The (101) surface of PtSnSb (P2/m) was studied in RPBE, where its hydrogen adsorption energy calculated with the RPBE functional equals -0.18 eV.

Ca2LaPt (Pnma) was studied in PBE, where its enthalpy of formation equals -0.59 eV/atom.

GaAs doped to 10^18.2 cm⁻³ with zinc and grown at 400 °C with the anion chemical potential a fraction 0.6 of the way from the anion-poor to the anion-rich limit was studied in HSE (33% exact exchange) defect energies in mass action (remark: an upper limit), where its log₁₀ of the concentration of compensating charges in cm⁻³ equals 12.

CoBe<sub>3</sub> (Pm-3m) was studied in PBE, where its enthalpy of formation equals -0.22 eV/atom.

NaScSe2 (R-3m) was studied in r²SCAN+rVV10, where its computed bandgap energy equals 1.59 eV.

Within PBEsol, Ba2Pd2H (Amm2) is found to have a magnetic moment per atom of 0.00 μ_B/atom.

the Ag<sub>3</sub>Cu/Pt/Au(111) heterostructure subjected to −0.2% strain at T = 190 °C was studied in VASP (RPBE), where its centre of gravity of the d band equals -3.39 eV, its minimum site-exchange energy with the second layer equals -0.03 eV, its E<sub>ads</sub>(CO) equals -0.829 eV, its M–CO stretching frequency of atop CO equals 404 cm-1 and its atop CO C-O stretch equals 2025 cm-1.

Within our DFT code (PBE), Ni<sub>3</sub>Ga with 6% Si substituted for Ga is found to have an anti-phase boundary (APB) energy on the primary slip plane of 114 mJ/m², an antiphase boundary energy γ<sub>APB</sub> in the cross-slip plane of 36 mJ/m² and a relative lattice constant change Δa/a due to the solute of -0.513 %.

Within VASP (PBEsol), Al-doped 4H-SiC (N_Al = 10^20.15 cm⁻³, T<sub>growth</sub> = 2175 °C, anion share = 1) is found to have a log10 of the free hole concentration p in cm⁻³ of 19.66, a base-10 logarithm of the equilibrium solubility in cm⁻³ of 20.68 and a dopant chemical potential relative to saturation of -0.540 eV.

LiThSnSb (P4/nmm) was studied in r²SCAN+rVV10, where its magnetic moment per atom equals 0.00 μ_B/atom.

the NC–Si–CH<sub>2</sub>–Si–F dimer under +1.5% strain was studied in r²SCAN ΔSCF with a full core hole, where its N 1s BE shift equals -1.12 eV and its Si(2p) core-electron binding energy shift at the right atom equals 1.02 eV.

Ba<sub>2</sub>Ir<sub>3</sub>Ga (Pmma) was studied in a learned potential, on a structure that the potential relaxed and DFT didn't, where its MLIP-relaxed volume (no DFT relaxation) equals 25.92 Å3/atom, its MLIP formation energy (MLIP-relaxed structure, no DFT relaxation) equals -0.123 eV/atom and its energy relative to competing phases from a machine-learning potential, on a geometry optimized with the potential but not with DFT equals 191 meV atom⁻¹.